Calculated properties

When hexagonal Zr₂Cu₃Zn (P6₃/mmc) is calculated with r2SCAN meta-GGA, the net magnetic moment μ is 0.3 Bohr magnetons per atom. When trigonal CaBiInCl₆ (P-31c) is calculated with r2SCAN+rVV10, the per-atom electron population of the occupied Cl(3p) states is 5.5 and the centroid of the occupied Cl 3p PDOS (E_VBM = 0) is -2.74 eV. When monoclinic Hf₂Ta₄C₃P₃ (C2/c) is calculated with r2SCAN meta-GGA, the single-crystal elastic constant C46 is 0.2 GPa. We ran r2SCAN+rVV10 on triclinic TlGaCl₅ (P-1) and found that its average Bader charge of Tl is 1.10 e, its average Bader charge of Ga is 1.66 e and its average Bader charge of Cl is -0.55 e. We ran r2SCAN meta-GGA on the 119Sn Mössbauer spectrum of Rb3CdSn4 (Pmmn) and found that its average isomer shift relative to CaSnO₃ or SnO₂ is 2.35 mm/s. When RhIrAl2 (P4/mmm) is calculated with r2SCAN meta-GGA, the unscreened Drude ħω_p is 4.69 eV, the lowest plasmon excitation energy is 20.17 eV, the solar absorptance at zero transmittance is 48 %, the light transmittance τv of a 10 nm layer is 33 %, the hyperbolic spectral bandwidth Δ(ħω) is 0.00 eV and the mean imaginary part of the interband dielectric function from 800 to 2500 nm is 23. When HfCo4Ag (F-43m) is calculated with r2SCAN meta-GGA, the N(EF) including spin-orbit coupling is 1.02 per eV per atom. When tetragonal MgHfZr₂C (P4/mmm) is calculated with r2SCAN meta-GGA, the spectral reflectance R(λ) at 450 nm is 50 %, the spectral reflectance R(λ) at 550 nm is 46 %, the spectral reflectance R(λ) at 633 nm is 48 % and the spectral reflectance R(λ) at 650 nm is 50 %.